HSE06 predicts that Mg on Ti's site in rutile TiO2 [P42/mnm] (charge -1, spin 1/2, about Cs symmetry, nucleus: O with 3 Ti at 1.93 to 1.99 Å, 2.72 Å from the atom with the most spin, mean of 2 alike) (remark: this charge is never the stable one) has a p-projected spin magnetization within the atom's PAW sphere of 0.027 electrons.
HSE06 predicts that Ti on Zr's site in monoclinic ZrO2 [P21/c] (charge +1, spin 1/2, about C1 symmetry, nucleus: O with 1 Ti at 1.86 Å and 2 Zr at 2.19 to 2.24 Å, 2.61 Å from the atom with the most spin) (remark: a lower, rearranged state exists) has a p-projected spin magnetization within the atom's PAW sphere of 0.071 electrons.
HSE06 predicts that the hydrogen–oxygen complex (H_{i}–O_{i}) in alpha-quartz SiO2 [P3_221, No. 154] (charge 0, spin 1/2, about C1 symmetry, nucleus: O with 1 H at 0.98 Å and 1 Si at 1.95 Å, part of the defect and with the most spin) has a p-projected spin magnetization within the atom's PAW sphere of 0.618 electrons.
HSE06 gives a nickel atom occupying a hafnium lattice site in m-HfO2 (charge -2, spin 1, about C1 symmetry, nucleus: O with 3 Hf at 2.10 to 2.18 Å and 1 Ni at 2.29 Å, 2.29 Å from the atom with the most spin) a p-projected spin magnetization within the atom's PAW sphere of 0.017 electrons.
HSE06 gives an oxygen divacancy (V_{O}–V_{O}) in sinoite (Si2N2O) (charge -1, spin 1/2, about Cs symmetry, nucleus: N with 3 Si at 1.72 to 1.80 Å, 4.36 Å from the atom with the most spin, mean of 2 alike) a p-projected spin magnetization within the atom's PAW sphere of 0.011 electrons.
HSE06 predicts that a boron–nitrogen divacancy (V_{B}–V_{N}) in cubic BN (charge +1, spin 1/2, about Cs symmetry, nucleus: N with 3 B at 1.52 Å, with the most spin) has a p-projected spin magnetization within the atom's PAW sphere of 0.453 electrons.
HSE06 predicts that an aluminum self-interstitial in wurtzite AlN [P6_3mc, No. 186] (charge 0, spin 1/2, about Cs symmetry, nucleus: N with 5 Al at 1.94 to 2.12 Å, 3.82 Å from the atom with the most spin, mean of 2 alike) has a p-projected spin magnetization within the atom's PAW sphere of 0.010 electrons.
HSE06 gives N on O's site next to a vacancy of O in wurtzite ZnO [P63mc] (charge +2, spin 1/2, about Cs symmetry, nucleus: O with 4 Zn at 1.96 to 2.00 Å, 3.17 Å from the atom with the most spin, mean of 2 alike) a p-projected spin magnetization within the atom's PAW sphere of 0.043 electrons.
HSE06 gives the hydrogen–oxygen complex (H_{i}–O_{i}) in diamond cubic Si (charge 0, spin 1/2, about Cs symmetry, nucleus: O with 2 Si at 1.62 to 1.65 Å, part of the defect, 2.99 Å from the atom with the most spin) (remark: this charge is never the stable one; probably depends on the cell's size) a p-projected spin magnetization within the atom's PAW sphere of -0.002 electrons.
HSE06 predicts that the aluminum–vacancy complex (Al_{Ga}–V_{Ga}) in InGaZnO4 [P2/m, No. 10] (Ga and Zn ordered in rows, charge -2, spin 1/2, about Cs symmetry, nucleus: O with 1 Al at 1.91 Å and 3 In at 2.21 to 2.24 Å, 2.61 Å from the atom with the most spin) has a p-projected spin magnetization within the atom's PAW sphere of 0.036 electrons.
HSE06 gives a gallium atom occupying a hafnium lattice site in ordered Hf0.5Zr0.5O2 [Pc, No. 7] (polar orthorhombic phase, Hf and Zr in alternate (001) planes, charge 0, spin 1/2, about C1 symmetry, nucleus: O with 1 Ga at 2.03 Å, 1 Hf at 2.36 Å and 1 Zr at 2.36 Å, with the most spin) (remark: a lower, rearranged state exists) a p-projected spin magnetization within the atom's PAW sphere of 0.673 electrons.
HSE06 gives a silicon self-interstitial in β-Si3N4 (charge +1, spin 1/2, about S6 symmetry, nucleus: N with 3 Si at 1.75 to 1.77 Å, 2.52 Å from the atom with the most spin, mean of 6 alike) a p-projected spin magnetization within the atom's PAW sphere of 0.009 electrons.
HSE06 gives interstitial H next to interstitial H in α-Al2O3 [R-3c] (charge -1, spin 1/2, about C1 symmetry, nucleus: O with 4 Al at 1.86 to 1.98 Å and 1 H at 2.04 Å, 2.04 Å from the atom with the most spin) (remark: this charge is never the stable one) a p-projected spin magnetization within the atom's PAW sphere of 0.041 electrons.
HSE06 gives a gallium self-interstitial in alpha-GaN (charge +2, spin 1/2, about C3v symmetry, nucleus: N with 4 Ga at 1.95 to 1.97 Å, 2.73 Å from the atom with the most spin, mean of 3 alike) a p-projected spin magnetization within the atom's PAW sphere of 0.050 electrons.
HSE06 predicts that B on C's site next to interstitial O in 4H-SiC [P63mc] (4H polytype, charge +2, spin 1/2, on the quasi-cubic site of C, about Cs symmetry, nucleus: O with 1 B at 1.32 Å and 2 Si at 1.80 to 1.83 Å, part of the defect, 1.32 Å from the atom with the most spin) has a p-projected spin magnetization within the atom's PAW sphere of 0.103 electrons.
HSE06 predicts that interstitial O in hexagonal La2O3 [P-3m1] (charge +1, spin 1/2, about Ci symmetry, nucleus: O with 4 La at 2.38 to 2.41 Å and 1 O at 2.60 Å, 2.6 Å from the atom with the most spin, mean of 2 alike) (remark: this charge is never the stable one) has a p-projected spin magnetization within the atom's PAW sphere of 0.028 electrons.
HSE06 predicts that a vacancy of Ga in β-Ga2O3 [C2/m] (charge +1, spin 1, on the Ga site with 4 O at a mean 1.84 Å, about C1 symmetry, nucleus: O with 2 Ga at 1.97 to 1.99 Å, with the most spin) (remark: a lower, rearranged state exists; the state is in doubt) has a p-projected spin magnetization within the atom's PAW sphere of 0.737 electrons.